Computed values

Crystal & Symmetry & Case & Theory & Remark & Result \\
\hline
ordered PbSe0.5Te0.5 & #129 & ε_biax = +2.4% in the (001) plane, all other strains zero & HSE06 & doubtful & strain energy 13.46 meV/atom \\
SnTaV & #74 & - & optB86b-vdW & - & density of electronic states g(E) within roughly 0.4 eV on either side of the Fermi level 0.848 states/eV per atom \\